Calculated properties

[GGA-PBEsol] Ni4Pt3Ge4 [P3m1], +1.6% uniaxial deformation along [0001]: mean atomic volume = 14.0 A^3/atom